Calculated properties

With hybrid DFT (HSE06), we obtain for Zn5Se3STe [Cm, #8] (remark: doubtful: it includes the strain energy of another functional's geometry) a mixing enthalpy with respect to Imm2 Zn5Se4Te and Imm2 Zn5S4Te of 3.245 meV per atom.